Crystal	Space group	System	Functional	Remark	Result
ZrNiSb	Pnma	crystal structure from r2SCAN, cell edges b, a, c in order of increasing length	HSE06 + Boltzmann transport with a constant mean free path	the same calculation in r2SCAN missed its lab check	ordinary R_H (B ∥ a, B → 0, 295 K) 4.99 ×10⁻¹⁰ m³/C; ordinary Hall coefficient R_0 at 295 K in a weak field parallel to b (negative for electron-like carriers) 4.22 ×10⁻¹⁰ m³/C; low-field ordinary Hall coefficient R_H at 295 K for B ∥ c 2.12 ×10⁻¹⁰ m³/C; direction-averaged ordinary low-field Hall coefficient R_H at 295 K (negative for electrons) 3.77 ×10⁻¹⁰ m³/C
Sc₃GaC	Pm3̄m	r2SCAN-relaxed structure	HSE06 + Boltzmann transport with a constant mean free path	the same calculation in r2SCAN missed its lab check; its Fermi surface is small, so slight doping could change this greatly	weak-field ordinary Hall coefficient at 295 K -175 ×10⁻¹⁰ m³/C
Zr₅Sn₃P	P6₃/mcm	r2SCAN-relaxed structure	r²SCAN+SOC + Boltzmann transport with a constant relaxation time	the same calculation in r2SCAN missed its lab check on Hall coefficients for a constant mean free path; a component's sign depends on the scattering that is assumed	ordinary R_H (B ∥ a, B → 0, 295 K) 6.09 ×10⁻¹⁰ m³/C; low-field ordinary Hall coefficient R_H at 295 K for B ∥ c -4.15 ×10⁻¹⁰ m³/C; direction-averaged ordinary low-field Hall coefficient R_H at 295 K (negative for electrons) 2.68 ×10⁻¹⁰ m³/C
YZn12	I4/mmm	r2SCAN structure	r²SCAN+SOC + Boltzmann transport with a constant relaxation time	the same calculation in r2SCAN missed its lab check on Hall coefficients for a constant mean free path; the mean Hall coefficient's sign depends on the scattering that is assumed	ordinary R_H (B ∥ a, B → 0, 295 K) -2.10 ×10⁻¹⁰ m³/C; low-field ordinary Hall coefficient R_H at 295 K for B ∥ c 0.779 ×10⁻¹⁰ m³/C; direction-averaged ordinary low-field Hall coefficient R_H at 295 K (negative for electrons) -1.14 ×10⁻¹⁰ m³/C
SrAg₂Ge₂	I4/mmm	r2SCAN-relaxed structure	HSE06 + Boltzmann transport with a constant mean free path	the same calculation in r2SCAN missed its lab check; a component's sign depends on the scattering that is assumed	ordinary R_H (B ∥ a, B → 0, 295 K) -0.133 ×10⁻¹⁰ m³/C; low-field ordinary Hall coefficient R_H at 295 K for B ∥ c -0.589 ×10⁻¹⁰ m³/C; direction-averaged ordinary low-field Hall coefficient R_H at 295 K (negative for electrons) -0.285 ×10⁻¹⁰ m³/C
NbGa₃	I4/mmm	r2SCAN-relaxed structure	PBEsol + Boltzmann transport with a constant mean free path	the same calculation in r2SCAN missed its lab check	ordinary R_H (B ∥ a, B → 0, 295 K) -13.2 ×10⁻¹⁰ m³/C; low-field ordinary Hall coefficient R_H at 295 K for B ∥ c 27.0 ×10⁻¹⁰ m³/C; direction-averaged ordinary low-field Hall coefficient R_H at 295 K (negative for electrons) 0.212 ×10⁻¹⁰ m³/C
Nb₇P₄	C2/m	r2SCAN-optimized geometry with lattice parameters b < c < a	r²SCAN + Boltzmann transport with a constant mean free path	this method missed its lab check	direction-averaged ordinary low-field Hall coefficient R_H at 295 K (negative for electrons) -2.86 ×10⁻¹⁰ m³/C
ε-NiIn	P6/mmm	r2SCAN-relaxed structure	PBEsol + Boltzmann transport with a constant relaxation time	the same calculation in r2SCAN missed its lab check on Hall coefficients for a constant mean free path; so anisotropic that a polycrystal's value can lie far from the mean	ordinary R_H (B ∥ a, B → 0, 295 K) 1.84 ×10⁻¹⁰ m³/C; low-field ordinary Hall coefficient R_H at 295 K for B ∥ c -5.38 ×10⁻¹⁰ m³/C; direction-averaged ordinary low-field Hall coefficient R_H at 295 K (negative for electrons) -0.571 ×10⁻¹⁰ m³/C
nickel monosilicide	Pmmn	crystal structure from r²SCAN, cell edges a, b, c in order of increasing length	LAK + Boltzmann transport with a constant mean free path	the same calculation in r2SCAN missed its lab check; the mean Hall coefficient's sign depends on the scattering that is assumed	ordinary R_H (B ∥ a, B → 0, 295 K) -1.40 ×10⁻¹⁰ m³/C; ordinary Hall coefficient R_0 at 295 K in a weak field parallel to b (negative for electron-like carriers) -3.95 ×10⁻¹⁰ m³/C; low-field ordinary Hall coefficient R_H at 295 K for B ∥ c 0.180 ×10⁻¹⁰ m³/C; direction-averaged ordinary low-field Hall coefficient R_H at 295 K (negative for electrons) -1.73 ×10⁻¹⁰ m³/C
BaAs3	C2/m	r2SCAN structure, axes c < b < a	r²SCAN+SOC + Boltzmann transport with a constant relaxation time	the same calculation in r2SCAN missed its lab check on Hall coefficients for a constant mean free path; without dispersion, so weakly bound layers or chains may lie too far apart; its Fermi surface is small, so slight doping could change this greatly; it has a gap, or nearly one, in some functional, so may be no metal; so anisotropic that a polycrystal's value can lie far from the mean	direction-averaged ordinary low-field Hall coefficient R_H at 295 K (negative for electrons) -345 ×10⁻¹⁰ m³/C
LiSr₂Ge₃	Fmmm	crystal structure from r²SCAN, cell edges a, b, c in order of increasing length	PBEsol + Boltzmann transport with a constant mean free path	the same calculation in r2SCAN missed its lab check; the mean Hall coefficient's sign depends on the scattering that is assumed; so anisotropic that a polycrystal's value can lie far from the mean	ordinary R_H (B ∥ a, B → 0, 295 K) -17.6 ×10⁻¹⁰ m³/C; ordinary Hall coefficient R_0 at 295 K in a weak field parallel to b (negative for electron-like carriers) -39.7 ×10⁻¹⁰ m³/C; low-field ordinary Hall coefficient R_H at 295 K for B ∥ c 4.71 ×10⁻¹⁰ m³/C; direction-averaged ordinary low-field Hall coefficient R_H at 295 K (negative for electrons) -17.5 ×10⁻¹⁰ m³/C
SrRh2Ge2	I4/mmm	r2SCAN structure	r²SCAN+SOC + Boltzmann transport with a constant relaxation time	the same calculation in r2SCAN missed its lab check on Hall coefficients for a constant mean free path; the mean Hall coefficient's sign depends on the scattering that is assumed	ordinary R_H (B ∥ a, B → 0, 295 K) 4.97 ×10⁻¹⁰ m³/C; low-field ordinary Hall coefficient R_H at 295 K for B ∥ c -4.37 ×10⁻¹⁰ m³/C; direction-averaged ordinary low-field Hall coefficient R_H at 295 K (negative for electrons) 1.86 ×10⁻¹⁰ m³/C
CsRu₂As₂	I4/mmm	r2SCAN-relaxed structure	LAK + Boltzmann transport with a constant relaxation time	the same calculation in r2SCAN missed its lab check on Hall coefficients for a constant mean free path; so anisotropic that a polycrystal's value can lie far from the mean	ordinary R_H (B ∥ a, B → 0, 295 K) 2.52 ×10⁻¹⁰ m³/C; low-field ordinary Hall coefficient R_H at 295 K for B ∥ c 4.31 ×10⁻¹⁰ m³/C; direction-averaged ordinary low-field Hall coefficient R_H at 295 K (negative for electrons) 3.12 ×10⁻¹⁰ m³/C
Li₄Sr₃Sb₄	Immm	crystal structure from r²SCAN, cell edges a, b, c in order of increasing length	r²SCAN+SOC + Boltzmann transport with a constant mean free path	the same calculation in r2SCAN missed its lab check; without dispersion, so weakly bound layers or chains may lie too far apart; a component's sign depends on the scattering that is assumed; so anisotropic that a polycrystal's value can lie far from the mean	ordinary R_H (B ∥ a, B → 0, 295 K) 70.6 ×10⁻¹⁰ m³/C; ordinary Hall coefficient R_0 at 295 K in a weak field parallel to b (negative for electron-like carriers) 267 ×10⁻¹⁰ m³/C; low-field ordinary Hall coefficient R_H at 295 K for B ∥ c 7.54 ×10⁻¹⁰ m³/C; direction-averaged ordinary low-field Hall coefficient R_H at 295 K (negative for electrons) 115 ×10⁻¹⁰ m³/C
half-Heusler YAuPb	-	-	PBEsol + Boltzmann transport with electron-phonon scattering	the same calculation in r2SCAN missed its lab check on Hall coefficients for a constant mean free path; its Fermi surface is small, so slight doping could change this greatly; it has a gap, or nearly one, in some functional, so may be no metal; may not be converged; the functionals disagree on the Hall coefficient's sign	weak-field ordinary Hall coefficient at 295 K -336 ×10⁻¹⁰ m³/C; phonon-limited Hall mobility μ_H at 295 K 200 cm2/V·s
Ti₃AuH₃	Pm3̄n	r2SCAN-relaxed structure	LAK + Boltzmann transport with a constant relaxation time	the same calculation in r2SCAN missed its lab check on Hall coefficients for a constant mean free path	weak-field ordinary Hall coefficient at 295 K 7.81 ×10⁻¹⁰ m³/C
Ru₂Al₃	I4/mmm	r2SCAN-relaxed structure	r²SCAN + Boltzmann transport with a constant mean free path	this method missed its lab check; so anisotropic that a polycrystal's value can lie far from the mean	ordinary R_H (B ∥ a, B → 0, 295 K) 2.93 ×10⁻¹⁰ m³/C; low-field ordinary Hall coefficient R_H at 295 K for B ∥ c 3.74 ×10⁻¹⁰ m³/C; direction-averaged ordinary low-field Hall coefficient R_H at 295 K (negative for electrons) 3.20 ×10⁻¹⁰ m³/C
NaLuPd6O8	Pm-3	r2SCAN structure	r²SCAN+SOC + Boltzmann transport with a constant relaxation time	the same calculation in r2SCAN missed its lab check on Hall coefficients for a constant mean free path; it has a gap, or nearly one, in some functional, so may be no metal	weak-field ordinary Hall coefficient at 295 K 6.73 ×10⁻¹⁰ m³/C
FeB-type YPt	-	r2SCAN-optimized geometry with lattice parameters b < c < a	PBEsol + Boltzmann transport with a constant relaxation time	the same calculation in r2SCAN missed its lab check on Hall coefficients for a constant mean free path; a component's sign depends on the scattering that is assumed	ordinary R_H (B ∥ a, B → 0, 295 K) 1.54 ×10⁻¹⁰ m³/C; ordinary Hall coefficient R_0 at 295 K in a weak field parallel to b (negative for electron-like carriers) -0.053 ×10⁻¹⁰ m³/C; low-field ordinary Hall coefficient R_H at 295 K for B ∥ c 1.57 ×10⁻¹⁰ m³/C; direction-averaged ordinary low-field Hall coefficient R_H at 295 K (negative for electrons) 1.02 ×10⁻¹⁰ m³/C
ZrPdSi	Pnma	crystal structure from r2SCAN, cell edges b, a, c in order of increasing length	LAK + Boltzmann transport with a constant relaxation time	the same calculation in r2SCAN missed its lab check on Hall coefficients for a constant mean free path; its Fermi surface is small, so slight doping could change this greatly	ordinary R_H (B ∥ a, B → 0, 295 K) -200 ×10⁻¹⁰ m³/C; ordinary Hall coefficient R_0 at 295 K in a weak field parallel to b (negative for electron-like carriers) 67.1 ×10⁻¹⁰ m³/C; low-field ordinary Hall coefficient R_H at 295 K for B ∥ c 17.5 ×10⁻¹⁰ m³/C; direction-averaged ordinary low-field Hall coefficient R_H at 295 K (negative for electrons) -38.5 ×10⁻¹⁰ m³/C
Li₂PdSb	F4̄3m	-	RPBE + Boltzmann transport with electron-phonon scattering	the same calculation in r2SCAN missed its lab check on Hall coefficients for a constant mean free path	weak-field ordinary Hall coefficient at 295 K 2.44 ×10⁻¹⁰ m³/C; phonon-limited Hall mobility μ_H at 295 K 14 cm2/V·s
ZrPd₂	I4/mmm	r2SCAN-relaxed structure	LAK + Boltzmann transport with a constant relaxation time	the same calculation in r2SCAN missed its lab check on Hall coefficients for a constant mean free path; the lattice has imaginary phonons at 295 K in one or more functionals; the mean Hall coefficient's sign depends on the scattering that is assumed; so anisotropic that a polycrystal's value can lie far from the mean	ordinary R_H (B ∥ a, B → 0, 295 K) -6.66 ×10⁻¹⁰ m³/C; low-field ordinary Hall coefficient R_H at 295 K for B ∥ c 0.668 ×10⁻¹⁰ m³/C; direction-averaged ordinary low-field Hall coefficient R_H at 295 K (negative for electrons) -4.22 ×10⁻¹⁰ m³/C
LaIrGe	I4₁md	r2SCAN-relaxed structure	r²SCAN + Boltzmann transport with a constant mean free path	this method missed its lab check; the bands' parts of the mean Hall coefficient nearly cancel, so unequal scattering could change even its sign	ordinary R_H (B ∥ a, B → 0, 295 K) 4.24 ×10⁻¹⁰ m³/C; low-field ordinary Hall coefficient R_H at 295 K for B ∥ c -2.57 ×10⁻¹⁰ m³/C; direction-averaged ordinary low-field Hall coefficient R_H at 295 K (negative for electrons) 1.97 ×10⁻¹⁰ m³/C
CrB-type ZrPd	-	structure optimized with r2SCAN, axes chosen so that b > c > a	PBEsol + Boltzmann transport with a constant mean free path	the same calculation in r2SCAN missed its lab check; the lattice has imaginary phonons at 295 K in one or more functionals	ordinary R_H (B ∥ a, B → 0, 295 K) -3.64 ×10⁻¹⁰ m³/C; ordinary Hall coefficient R_0 at 295 K in a weak field parallel to b (negative for electron-like carriers) 0.831 ×10⁻¹⁰ m³/C; low-field ordinary Hall coefficient R_H at 295 K for B ∥ c -3.84 ×10⁻¹⁰ m³/C; direction-averaged ordinary low-field Hall coefficient R_H at 295 K (negative for electrons) -2.21 ×10⁻¹⁰ m³/C